First-principles data

DFT-HSE06 gives MnIr (P4/mmm) (+0.5% (001) biaxial strain) a magnetic moment of 0.00 μ_B/atom.